Calculations on calcium carbonate [R3m, no. 160] with DFT-HSE06 yield a calculated smallest direct gap of 6.45 eV.
Calculations on CaAl2Te4 [P4/nbm] with DFT-HSE06 yield a calculated smallest direct gap of 2.03 eV.
With DFT-r2SCAN, we obtain for SnAuSrF7 [Pmmm, no. 47] a calculated smallest direct gap of 3.30 eV.
With DFT-HSE06, we obtain for CsRb2Ag3Bi2 [R-3m] a calculated smallest direct gap of 1.76 eV and a calculated band-gap energy (incl. SOC) of 1.33 eV.
Calculations on RuFePb2O6 [C2/m, no. 12] with DFT-HSE06 yield a calculated smallest direct gap of 1.71 eV.
Calculations on CdCoS2 [R3m] with DFT-HSE06 yield a calculated smallest direct gap of 2.92 eV, a crystal density of 4.37 g/cm^3 and an E_hull (compound itself excluded from the hull) of 39 meV atom⁻¹.
Calculations on InCd5Sb2As3 [Cc, no. 9] with HSE06+D3 yield a calculated smallest direct gap of 0.46 eV, a crystal density of 6.97 g/cm^3 and an E_hull (compound itself excluded from the hull) of 27 meV atom⁻¹.
Calculations on CoZnB2O5 [C2/c, no. 15] with r2SCAN+U yield a calculated smallest direct gap of 3.78 eV.
With DFT-HSE06, we obtain for PtNiNd2O6 [P2_1/c, no. 14] (remark: 4f levels left out) a calculated smallest direct gap of 3.54 eV.
With DFT-HSE06, we obtain for CdHg2I4 [I-42m, no. 121] a calculated smallest direct gap of 1.88 eV and a calculated band-gap energy (incl. SOC) of 1.83 eV.
Experiment gives CoF3 (phase not stated) a density of 3.88 g/cm³ (hexagonal crystals). Calculations on CoF3 [C2/c] with DFT-HSE06 yield a calculated smallest direct gap of 4.13 eV, a crystal density of 3.71 g/cm^3 and an E_hull (compound itself excluded from the hull) of -165 meV atom⁻¹.
Calculations on carbon dioxide phase III with DFT-HSE06 yield a calculated smallest direct gap of 8.79 eV.
Calculations on ScZn2LiS4 [Pmn2_1, no. 31] with DFT-HSE06 yield a calculated smallest direct gap of 3.76 eV.
With DFT-HSE06, we obtain for Mn2TiK3P3S [Cm, no. 8] a calculated smallest direct gap of 1.64 eV.
Calculations on Rb5CsTe3 [Pnma, no. 62] with HSEsol yield a calculated smallest direct gap of 2.41 eV, a calculated band-gap energy (incl. SOC) of 2.22 eV, a crystal density of 3.59 g/cm^3 and an E_hull (compound itself excluded from the hull) of 36 meV atom⁻¹.
As measured, Pb3(PO4)2 (C2/c) has a density of 7.45 g/cm³. Calculations on monoclinic lead orthophosphate [C2/c, no. 15] with r2SCANh yield a calculated smallest direct gap of 5.01 eV, a crystal density of 7.26 g/cm^3 and an E_hull (compound itself excluded from the hull) of -15 meV atom⁻¹.